MACE-MPA-0 (machine-learned potential) gives Sc2Ir3Pb2 (R3m) a bulk elastic modulus of 126 GPa. GW (G0W0 from HSE06) gives PbSiO$_4$ (F$\bar{4}$3m, No. 216) a computed bandgap energy of 4.49 eV. OFR2 gives HfNbMo$_2$N$_4$ (P$\bar{3}$m1, No. 164) (P$\bar{3}$m1 atomic arrangement with 33% mixed pairs) a computed bandgap energy of 0.00 eV. PET-OMAD-S (machine-learned potential) gives Sn$_3$Hg$_3$Se$_2$Te$_4$ (C2/m, No. 12) (C2/m atomic arrangement with 50% mixed pairs) a lowest optical-branch frequency at the BZ center (negative for an imaginary mode) of 27.31 cm-1. r2SCAN gives MnPt5Co6 (Cmmm) a net spin moment of 1.44 μB per atom. r2SCAN gives FePt$_4$PdSb (P4/mmm, No. 123) a density of states within about 0.4 eV of the Fermi energy of 0.482 states/eV per atom and a maximum local spin moment of 3.595 μ_B. r2SCAN predicts that La$_3$AuO$_6$ (P2/m, No. 10) has a volume per atom of 15.5 Å³/atom. r2SCAN predicts that Mn$_6$ZnSn (Pm, No. 6) (external pressure of 4 GPa) (remark: doubtful: the cell isn't fully relaxed) has a net spin moment of 0.02 μB per atom. HISS gives Ta$_3$Ru$_4$Zn (R$\bar{3}$m, No. 166) a density of states within about 0.2 eV of the Fermi energy of 0.209 states/eV per atom. optB88-vdW predicts that CTe2 (Cmce) has a computed bandgap energy of 0.54 eV. PET-OMat-S (machine-learned potential) gives Sc$_5$Co$_4$Sn (P4/mmm, No. 123) a bulk elastic modulus of 95 GPa. DSH predicts that C$_3$Br$_5$AuClN (P2$_1$/m, No. 11) (remark: doubtful: the cell's symmetry or starting geometry may have kept it from a lower structure) has a computed bandgap energy of 5.34 eV. PBEsol gives PdFeCl$_4$ (I$\bar{4}$, No. 82) (parallel spin configuration) a net spin moment of 0.67 μB per atom. PBEsol predicts that ordered cubic perovskite Pb$_2$InNbO$_6$ has a computed minimum vertical band gap of 2.470 eV. HISS gives LaCoGe$_3$ (I4mm, No. 107) a computed bandgap energy of 0.00 eV. When LaCoGe3 (I4mm) is measured, the band gap is 0 eV (a metal, no gap). PET-MAD-S 1.6 (machine-learned potential) gives SrGaF$_5$ (Immm, No. 71) a lowest optical-branch frequency at the BZ center (negative for an imaginary mode) of 25.78 cm-1. PBEsol+DMFT predicts that CoIn$_2$Ni$_9$ (P4/mmm, No. 123) has a long-time d-shell moment in the paramagnet (maximum over sites) of 1.349 μ_B, an instantaneous d-shell moment (maximum over sites) of 1.782 μ_B and a QP mass enhancement of 2.438. r2SCAN predicts that BeZnSeTe (Pmm2, No. 25) has a longest Te bond length in the first coordination shell of 2.594 angstrom. vdW-DF2 predicts that Pt5Ni3 (P4/mmm) (no spin) (remark: doubtful: it includes the strain energy of another functional's geometry) has a total energy relative to the FM-initialised calculation of 61.54 meV per Ni atom. r2SCAN gives Cs$_2$KMoBr$_6$ (Fm$\bar{3}$m, No. 225) an electron band mass of 0.75 m_0. CAM-B3LYP predicts that Cd4Hg2SeSTe4 (C222) (under biaxial strain of -0.5% in the (001) plane) has a computed minimum vertical band gap of 3.145 eV. r2SCAN+D3(BJ)-ATM predicts that Sr$_4$Te$_3$ (R$\bar{3}$m, No. 166) (uniaxial strain ∥ [1$\bar{1}$00]: -0.8%) has a strain energy E$_s$ of 0.296 meV atom⁻¹ and a σ (uniaxial, tension positive) of -0.298 GPa. r2SCAN gives Co2PtNiN (P4/mmm) (P = 10 GPa) a density of states within about 0.2 eV of the Fermi energy of 0.898 states/eV per atom, a spin polarization around the Fermi energy of -77.13 %, a Hill-averaged shear modulus G$_H$ of 104.4 GPa, an isotropic Young's modulus in the Voigt–Reuss–Hill (VRH) scheme of 278.4 GPa, an elastic tensor component C$_{11}$ of 468.8 GPa and an elastic tensor component C$_{12}$ of 205.6 GPa. LDA gives Ni$_2$CuSn (Pmmn, No. 59) a density of states within about 0.2 eV of the Fermi energy of 0.491 states/eV per atom and a total energy with respect to the Fm$\bar{3}$m structure of -11.16 meV atom⁻¹.